Within DFT (PBEsol), BCZr₂ (Cmcm) (on the lattice of Zr2BN) is found to have a Debye temperature from elastic constants of 675.7 K.

CHf₃N₃Nb (Amm2) was studied in HSE06 hybrid DFT, where its Debye temperature from elastic constants equals 552.6 K.

C₂TaV₂ (Immm) was studied in HSE06 hybrid DFT, where its Debye temperature from elastic constants equals 571.5 K.

Within DFT (PBEsol), HfN₄ScZr₂ (P2/m) is found to have a Debye temperature from elastic constants of 662.4 K.

C₂In₄SSe (I4̄) was studied in SOGGA, where its Debye temperature from elastic constants equals 297.8 K.

Within DFT (PBEsol), In₂NaNi₂ (C2/m) is found to have a Debye temperature from elastic constants of 231.2 K.

Ag₅Sc (C2/m) was studied in HSE06 hybrid DFT, where its Debye temperature from elastic constants equals 226.7 K.

Ag₂Cl₆Ti (R3̄) was studied in r²SCAN+D3(BJ), where its Debye temperature from elastic constants equals 175.2 K.

Within DFT (PBEsol), AlNbO4 (P2/c) is found to have a Debye temperature from elastic constants of 657.1 K.

Within r2SCAN meta-GGA, NbTa (Pmm2) is found to have a Debye temperature from elastic constants of 245.1 K. When Nb0.5Ta0.5 (alloy, Im-3m) is measured, the Debye temperature is 261 K.

Within r2SCAN meta-GGA, Ga3AlBSb5 (R3m) is found to have a Debye temperature from elastic constants of 290.2 K.

Pt5NiSb (P4/mmm) was studied in PET-OMat-S (machine-learned potential), where its Debye temperature from elastic constants equals 257.3 K.